Computed values

According to PBEsol, the cesium rubidium copper arsenide Cs<sub>3</sub>RbCu<sub>2</sub>As<sub>2</sub> in Pm has an effective mass of electrons of 0.40 m0. At the SG4 level, Ta<sub>2</sub>VCN<sub>2</sub> in Cm shows a density of electronic states g(E) within roughly 0.2 eV on either side of the Fermi level of 0.538 states/eV per atom. At the r2SCAN+SOC level, the yttrium indium selenide Y<sub>2</sub>In<sub>2</sub>Se in R-3m shows a mean atomic volume of 26.0 A^3/atom. According to HSE06, Pt6Te3Se in R3 (remark: without LO-TO splitting) has an ω<sub>max</sub>(Γ) of 191 cm⁻¹. At the r2SCAN level, the V-W compound V<sub>5</sub>W<sub>3</sub> in Cmmm (at the lattice parameters of Ta<sub>5</sub>W<sub>3</sub>) shows a density of electronic states g(E) within roughly 0.2 eV on either side of the Fermi level of 1.411 states/eV per atom. According to GFN1-xTB (tight binding), Ga3AlN4 in R3m (remark: without LO-TO splitting) has an ω<sub>max</sub>(Γ) of 527 cm⁻¹. According to PET-OMAD-S+D3(BJ) (machine-learned potential), the potassium lithium arsenide KLi<sub>2</sub>As in R-3m (remark: without LO-TO splitting) has an ω<sub>max</sub>(Γ) of 440 cm⁻¹. According to r2SCAN, HgCd4Se4Te in Imm2 has a hole conductivity effective mass (directional harmonic mean) of 0.173 m0.